We ran DFT-r2SCAN on TiIr3O8 in Immm and found that its magnetization M is 0.00 μB/atom. When a cubic intermetallic V₆FeAl(110) slab in Pm3̄ is calculated with DFT-r2SCAN, the WF is 4.03 eV. We ran DFT-r2SCAN on the (110) facet of cubic GdRhTe (gadolinium rhodium telluride) in F4̄3m and found that its WF is 3.22 eV. When chalcopyrite CuAlS2 in I-42d is calculated with an optimally tuned hybrid (PBE-based), the optimally tuned short-range exact-exchange fraction is 26.0 % and the second central moment of the Wannier function used in the tuning procedure is 3.09 Å². When cubic YGG in Ia3̄d is calculated with DFT-PBEsol, the K_0 is 169 GPa. When it is measured, the bulk modulus is 175 GPa (garnet, single crystal, from measured elastic constants, Brillouin scattering). When interstitial Cu in Ti3N2 in R-3c is calculated with DFT-r2SCAN, the effective volume of one added copper atom is 15.0 Å³ and the change in total magnetization of the cell upon insertion of one Cu atom is 0.00 μB. We ran DFT-r2SCAN on rhombohedral intermetallic Ca₂Cu₁₂Zn₅ in R3̄m and found that its magnetization M is 0.00 μB/atom. We ran DFT-r2SCAN on cubic MgHf₃N₄ (magnesium hafnium nitride) in Pm3̄m and found that its minimum anti-site pair energy is 0.73 eV.